Q: What does r²SCAN give for Cs2Pb3F14 [No. 12]?
A: The net spin moment is 0.00 μB/atom.

Q: What does r²SCAN give for SrNiO3 [No. 182] (without spin polarization)?
A: The ρ is 4.70 g cm⁻³ and the cohesive energy is 4.88 eV atom⁻¹.

Q: What does r2SCAN+rVV10 give for Ba3Re2O7 [I4/mmm]?
A: The heat of formation is -2.49 eV atom⁻¹.

Task: estimate the GGA-PBE result for CeRh2In [No. 139].
Answer: shear modulus 27.1 GPa and Young's modulus 76 GPa

Task: estimate the GGA-PBE result for LaPdSn [P-62m].
Answer: atomic volume 24.3 A^3/atom

Q: What does r²SCAN give for VOs2 [No. 174]?
A: The calculated VBM–CBM gap is 0.00 eV.

Task: estimate the r2SCAN+rVV10 result for WSI [No. 216].
Answer: heat of formation -0.52 eV atom⁻¹

Task: estimate the r²SCAN result for NaLi4F5 [R-3m].
Answer: bulk modulus B_0 71 GPa

Task: estimate the r²SCAN result for Fe5Be2Si3 [R-3m].
Answer: net spin moment 0.23 μB/atom

Q: What does r²SCAN give for Ti4B4O [No. 47] (without spin polarization)?
A: The heat of formation is -1.39 eV atom⁻¹.

Task: estimate the r²SCAN result for NbAlB [No. 63].
Answer: heat of formation -0.58 eV atom⁻¹

Task: estimate the r2SCAN+U result for Ca2CoRuO5 [No. 9].
Answer: max. atomic moment 2.42 μB, J_s 0.10 T and magnitude of the spin polarisation of the Fermi-level density of states 100 %

Task: estimate the r²SCAN result for Li4Ir3SnC [No. 173].
Answer: heat of formation -0.18 eV atom⁻¹

Q: What does r2SCAN+rVV10 give for I3Br [No. 25] (without spin polarization)?
A: The atomic volume is 46.4 A^3/atom.

Q: What does PET-MAD, harmonic (on a structure that the potential relaxed and DFT didn't) give for Zr2Ti2MoCu [No. 123]?
A: The lowest zone-center optical phonon frequency (MLIP, imaginary shown as negative) is 79 cm-1, the ML-potential frequency of the top Gamma-point phonon excluding the LO shift is 269 cm-1, the lowest phonon frequency at cell-doubling wavevectors from a machine-learning potential (negative if imaginary) is 31 cm-1, the MLIP minimum phonon frequency ω_min (negative if imaginary, otherwise 0) is 0 cm-1, the highest phonon wavenumber calculated with a machine-learning force field is 269 cm-1 and the mean phonon frequency ⟨ω⟩ (MLIP) is 151 cm-1.

Q: What does r²SCAN give for NaCu3HfSe4 [No. 215]?
A: The heat of formation is -0.79 eV atom⁻¹.

Q: What does r²SCAN give for YFe2B2 [No. 139]?
A: The bulk modulus B_0 is 142 GPa.

Q: What does HSEsol give for KGeTaO5 [No. 33]?
A: The net spin moment is 0.00 μB/atom.

Q: What does GGA-PBE give for SrS2O7 [No. 15]?
A: The calculated VBM–CBM gap is 5.50 eV.

Task: estimate the r2SCAN+rVV10 result for AgBiTe2 [R3m].
Answer: heat of formation -0.17 eV atom⁻¹

Task: estimate the GGA-PBE result for BaPdPb [No. 194].
Answer: net spin moment 0.09 μB/atom

Task: estimate the r²SCAN result for LaBiSb4 [No. 11].
Answer: bulk modulus B_0 40 GPa

Task: estimate the GGA-PBE result for SrPdSi3 [No. 107].
Answer: net spin moment 0.00 μB/atom

Task: estimate the r²SCAN result for ordered K1.5Li1.5As [No. 166].
Answer: net spin moment 0.00 μB/atom